Computed values

CuAu-ordered GaAs0.5P0.5
functional: hybrid DFT (HSE06)
calculated band gap E_g: 1.9 eV
observed: GaAs0.5P0.5 (alloy, F-43m): band gap = 2.05 eV